| crystal | symmetry | system | functional | result |
|---|---|---|---|---|
| C | Fd-3m | Al on C's site next to Mg on C's site, charge 0, spin 1/2, about Cs symmetry, nucleus: C with 3 C at 1.48 to 1.63 Å, 1 Mg at 1.83 Å and 1 Al at 2.23 Å, 3.02 Å from the atom with the most spin, mean of 2 alike | PBEsol on HSE06 geometries | ¹³C Fermi contact term a 16.2 MHz; axial component b of the carbon-13 hyperfine tensor (A∥ = a + 2b) 8.60 MHz; atomic spin population (Voronoi partitioning) 0.071 electrons |
| 4H-carborundum | P6₃mc | Tc substitutional on Si, 4H polytype, charge 0, spin 1/2, on the quasi-cubic site of Si, about C1 symmetry, nucleus: C with 3 Si at 1.87 to 1.89 Å and 1 Tc at 1.97 Å, 1.97 Å from the atom with the most spin, mean of 2 alike | HSE06 hybrid DFT | ¹³C Fermi contact term a -13.7 MHz; axial component b of the carbon-13 hyperfine tensor (A∥ = a + 2b) 2.09 MHz; atomic spin population (Voronoi partitioning) 0.013 electrons; PAW-sphere s spin population of the atom -0.002 electrons; PAW-sphere p spin population of the atom -0.005 electrons |